First-principles data

hybrid DFT (HSE06) run on monoclinic ordered Ga0.5Al0.5F2 (No. 12) finished: computed minimum vertical gap between the valence and conduction bands = 4.77 eV, computed band gap in the presence of spin-orbit coupling = 4.48 eV
DFT (r2SCAN) run on LuFeC2 (Amm2) finished: relative change in magnetic moment per unit volumetric strain, (dM/M)/(dV/V) = 1.39, bulk modulus −V(∂P/∂V) = 155 GPa
DFT (r2SCAN) run on tetragonal Al3 Mo1 Pd12 (No. 123) finished: computed VBM–CBM gap = 0.00 eV
DFT (r2SCAN) run on tetragonal CaFeAsF finished: C11 = 136 GPa, C12 = 46.0 GPa, C13 = 48.3 GPa, C33 = 97.6 GPa, C44 = 44.3 GPa, C66 = 49.0 GPa
DFT (r2SCAN) run on monoclinic N3 W1 Y1 (No. 6) finished: ΔH_f = -1.14 eV/atom
DFT (r2SCAN) run on orthorhombic Al5 Au5 Ba2 (No. 38) finished: bulk modulus B_0 = 81 GPa
r2SCAN+U run on monoclinic Ni5 O12 Te2 (No. 5) finished: average Bader volume per Ni atom = 8.6 Å3, average Bader volume per Te atom = 8.6 Å3, average Bader volume per O atom = 12.9 Å3
DFT (r2SCAN) run on orthorhombic Pd6 Y1 Zn5 (No. 65) finished: partial DOS of Y 4d states at E_F per eV and Y atom = 0.51, partial DOS of Pd 4d states at E_F per eV and Pd atom = 0.12, partial DOS of Zn 3d states at E_F per eV and Zn atom = 0.007
DFT (r2SCAN) run on aluminate sodalite Sr4Al6O12Se finished: bulk modulus B_0 = 88 GPa
DFT (r2SCAN) run on YIr4Sn6 (I-42m) finished: ΔH_f = -0.45 eV/atom
DFT (r2SCAN) run on PdPt3Zn7 (Cmcm) finished: V_zz at the Pd nucleus = -4.35 ×10²¹ V/m², EFG asymmetry parameter η at the Pd site = 0.73, Pd NQCC (absolute value) = 69.4 MHz, highest NQR transition frequency for Pd = 19.2 MHz
DFT (r2SCAN) run on triclinic H8 K2 N4 Zn1 (No. 2) finished: elastic shear modulus = 6.8 GPa, E = 18.2 GPa, ν = 0.33, calculated density = 2.05 g cm⁻³, bulk modulus −V(∂P/∂V) = 17.0 GPa, universal anisotropy index (5G_V/G_R + K_V/K_R − 6) = 3.8 [expt.: density = 1.98 g/cm³ (single crystal, measured density)]
DFT (r2SCAN) run on tetragonal Mg5 Pd3 (No. 140) finished: bare conduction-electron plasma energy E_p = 5.76 eV, unscreened plasma energy (minimum over polarisation directions) = 5.60 eV, lowest plasmon energy = 9.46 eV, plasmonic quality factor −ε_1/ε_2 at 633 nm = 1.8, solar absorptance of an opaque sample = 22 %, luminous transmittance of a 10 nm thick film = 43 %
DFT (r2SCAN) run on Ru4Ir3 (P63/m) finished: ΔH_f = -0.04 eV/atom
r2SCAN shifted to the HSE06 gap run on monoclinic La6 O5 S8 Ti2 (No. 11) finished: n(0) = 2.50, high-frequency dielectric constant = 6.23, refractive index n (λ = 589 nm) = 2.66, zero-frequency electronic birefringence Δn(0) = 0.052, optical anisotropy Δn (589 nm) = 0.076, direct absorption onset at α = 1 μm⁻¹ = 2.65 eV
DFT (r2SCAN) run on triclinic Co1 N1 Ti6 (No. 2) finished: partial DOS of Ti 3d states at E_F per eV and Ti atom = 0.74, partial DOS of Co 3d states at E_F per eV and Co atom = 0.29, partial DOS of N 2p states at E_F per eV and N atom = 0.037